First-principles data

Crystal & Symmetry & System & Theory & Result \\
\hline
Sn$_{3}$S$_{2}$Te$_{4}$ & P3m1, no. 156 & on the lattice of Zr3S2Te4 & vdW-DF-C09 & density of states within about 0.2 eV of the Fermi level 0.373 states/eV per atom \\
Zn$_{5}$Se$_{4}$Te & I4/mmm, no. 139 & - & DFT (PBEsol) & density of states within about 0.2 eV of the Fermi level 0.341 states/eV per atom \\
CoIn$_{6}$ & P4/mmm, no. 123 & - & HISS & density of states within about 0.2 eV of the Fermi level 0.450 states/eV per atom \\
Pt$_{3}$Fe$_{4}$ & R3, no. 146 & - & r2SCAN+rVV10 & density of states within about 0.2 eV of the Fermi level 0.601 states/eV per atom; spin polarisation near the Fermi level -53.80 %; largest spin moment on one atom 3.143 μB \\
HfRh$_{5}$ & Cmmm, no. 65 & -1% biaxial strain in the (001) plane & HSE06 hybrid DFT & density of states within about 0.2 eV of the Fermi level 0.698 states/eV per atom; energy relative to the unstrained cell 3.764 meV/atom; mean in-plane stress, positive in tension -4.240 GPa \\
In$_{3}$S$_{4}$ & Cmmm, no. 65 & -3% uniaxial strain along [010], other dimensions held & vdW-DF-cx & density of states within about 0.2 eV of the Fermi level 0.138 states/eV per atom; uniaxial stress, positive in tension -4.077 GPa \\
Hf$_{2}$MoSe$_{6}$ & C2/m, no. 12 & - & rev-vdW-DF2 & density of states within about 0.2 eV of the Fermi level 0.556 states/eV per atom; spin polarisation near the Fermi level 9.17 %; largest spin moment on one atom 0.632 μB \\
Sc$_{5}$Ag$_{4}$Al & P4/mmm, no. 123 & +1.5% biaxial strain in the (100) plane & DFT-LDA & density of states within about 0.2 eV of the Fermi level 0.785 states/eV per atom; energy relative to the unstrained cell 1.977 meV/atom; mean in-plane stress, positive in tension 1.209 GPa \\
RuAu$_{7}$ & Fm-3m, no. 225 & on the lattice of RuIr7 & DFT-LDA & density of states within about 0.2 eV of the Fermi level 0.657 states/eV per atom; largest spin moment on one atom 0.000 μB \\
Ag5Cu3 & I4mm & - & HSE03 & density of states within about 0.2 eV of the Fermi level 0.219 states/eV per atom \\
RuCo$_{2}$Ni & Cm, no. 8 & +3% biaxial strain in the (010) plane & DFT (PBEsol) & density of states within about 0.2 eV of the Fermi level 1.437 states/eV per atom; mean Fermi velocity 2.467 10⁵ m/s; spin polarisation near the Fermi level -16.42 %; largest spin moment on one atom 1.530 μB; mean in-plane stress, positive in tension 11.98 GPa \\
WIr & Cmmm, no. 65 & +1.5% shear strain between [001] and [100] & r2SCAN meta-GGA & density of states within about 0.2 eV of the Fermi level 0.690 states/eV per atom; mean Fermi velocity 4.182 10⁵ m/s; energy relative to the unstrained cell 1.892 meV/atom; shear stress 2.654 GPa \\
La2Pd4GaAl3 & P-4m2 & - & r2SCAN+SOC & density of states within about 0.2 eV of the Fermi level 0.633 states/eV per atom \\
MoSnO$_{2}$ & P3m1, no. 156 & - & HSE03 & density of states within about 0.2 eV of the Fermi level 0.323 states/eV per atom; mean Fermi velocity 6.581 10⁵ m/s \\
ScBN$_{2}$ & P2$_{1}$/m, no. 11 & - & r2SCAN+D3(BJ) & density of states within about 0.2 eV of the Fermi level 0.266 states/eV per atom \\
TiNi$_{2}$Al$_{5}$ & P2/m, no. 10 & - & rMS-RPBEl & density of states within about 0.2 eV of the Fermi level 0.574 states/eV per atom \\
Nb$_{4}$Ag & I4/m, no. 87 & - & DFT-LDA & density of states within about 0.2 eV of the Fermi level 0.952 states/eV per atom \\
Cu$_{4}$N & Pm-3m, no. 221 & on the lattice of Co4N & revTPSS & density of states within about 0.2 eV of the Fermi level 0.297 states/eV per atom \\
Sb$_{2}$O$_{2}$Te & I4/mmm, no. 139 & - & SCAN+rVV10 & density of states within about 0.2 eV of the Fermi level 0.088 states/eV per atom \\
Ta2Co2SiGe & Pm & - & r2SCAN+rVV10 & density of states within about 0.2 eV of the Fermi level 0.678 states/eV per atom \\
Cr$_{3}$Au & Pm-3n, no. 223 & - & BEEF-vdW & density of states within about 0.2 eV of the Fermi level 1.207 states/eV per atom; elastic constant C11 209.2 GPa; elastic constant C12 223.7 GPa; elastic constant C44 9.38 GPa \\
AuSi$_{4}$Sb$_{2}$ & C2/m, no. 12 & -1% biaxial strain in the (001) plane & DFT (PBEsol) & density of states within about 0.2 eV of the Fermi level 0.322 states/eV per atom; energy relative to the unstrained cell 2.182 meV/atom; mean in-plane stress, positive in tension -1.734 GPa \\
YFe2GeP & I4mm & -2.4% uniaxial strain along [110] & AM05 & density of states within about 0.2 eV of the Fermi level 0.625 states/eV per atom \\
In$_{3}$Ag$_{2}$Co$_{2}$Sb$_{3}$ & P3m1, no. 156 & at 4 GPa & HSE06 hybrid DFT & density of states within about 0.2 eV of the Fermi level 0.346 states/eV per atom \\